r2SCAN on HSE06 geometries gives Ba on Hf's site next to interstitial Cu in monoclinic HfO2 in P21/c (charge +1, spin 1, about C1 symmetry, nucleus: Cu with 4 O at 1.90 to 1.93 Å and 2 Hf at 2.55 to 2.56 Å, part of the defect and with the most spin) (remark: transition-metal guests' couplings missed their lab check; much of the isotropic part may be the PAW potential's error; the orbital term is left out, and may be large) an isotropic ⁶³Cu HFCC of -178 MHz.